| compound | symmetry | case | method | remark | result |
|---|---|---|---|---|---|
| Y2MnGa3 | P63/mmc | - | PBEsol+DMFT | - | largest local d moment surviving at long times in the paramagnet 3.179 μB; largest equal-time local magnetic moment of any d shell 3.422 μB |
| cubic AlIrCo<sub>4</sub> | No. 216 | - | PBEsol+DMFT | - | largest local d moment surviving at long times in the paramagnet 0.747 μB; largest equal-time local magnetic moment of any d shell 1.582 μB; ratio of the quasiparticle effective mass to the band mass 1.989 |
| tetragonal Fe<sub>2</sub>ZnAl | No. 139 | Hg<sub>Zn</sub>, on 1 of 9 sublattice sites | PBEsol+DMFT | - | largest local d moment surviving at long times in the paramagnet 1.724 μB; largest equal-time local magnetic moment of any d shell 2.228 μB |
| tetragonal HfNbSn | No. 139 | - | PBEsol+DMFT | - | largest local d moment surviving at long times in the paramagnet 0.077 μB; largest equal-time local magnetic moment of any d shell 1.721 μB; ratio of the quasiparticle effective mass to the band mass 1.061 |
| YMnFeGe2 | I-4m2 | (100) surface, 5.8 Å film | PBEsol+DMFT | - | largest local d moment surviving at long times in the paramagnet 3.402 μB; largest equal-time local magnetic moment of any d shell 3.569 μB |
| (0001)-oriented trigonal Ru<sub>2</sub>IrO<sub>6</sub> surface | No. 164 | 8.2 Å thick film | PBEsol+DMFT | - | largest local d moment surviving at long times in the paramagnet 0.244 μB; largest equal-time local magnetic moment of any d shell 1.355 μB; ratio of the quasiparticle effective mass to the band mass 1.258 |
| magnesium aluminate spinel | No. 227 | Co<sub>Mg</sub>, on 1 of 8 sublattice sites | PBEsol+DMFT | - | largest local d moment surviving at long times in the paramagnet 2.864 μB; largest equal-time local magnetic moment of any d shell 2.886 μB |
| cubic MnHg<sub>3</sub>Se<sub>4</sub> | No. 215 | Cu<sub>Mn</sub>, on 1 of 4 sublattice sites | PBEsol+DMFT | - | largest local d moment surviving at long times in the paramagnet 4.487 μB; largest equal-time local magnetic moment of any d shell 4.532 μB |
| tetragonal ZrMnPt<sub>2</sub> | No. 139 | Ag<sub>Pt</sub>, on 1 of 16 sublattice sites | PBEsol+DMFT | - | largest local d moment surviving at long times in the paramagnet 3.639 μB; largest equal-time local magnetic moment of any d shell 3.768 μB |
| tetragonal nickel tantalate (NiTa<sub>2</sub>O<sub>6</sub>) | No. 136 | Si<sub>Ni</sub>, on 1 of 4 sublattice sites | PBEsol+DMFT | - | largest local d moment surviving at long times in the paramagnet 1.853 μB; largest equal-time local magnetic moment of any d shell 1.901 μB |
| ilmenite nickel(II) titanate | No. 148 | Hf<sub>Ti</sub>, on 1 of 8 sublattice sites | PBEsol+DMFT | not the ground state | largest local d moment surviving at long times in the paramagnet 1.852 μB; largest equal-time local magnetic moment of any d shell 1.897 μB |
| K2MnHgCl6 | P-1 | (110) surface, 3.6 Å film | PBEsol+DMFT | not the ground state | largest local d moment surviving at long times in the paramagnet 4.863 μB; largest equal-time local magnetic moment of any d shell 4.877 μB |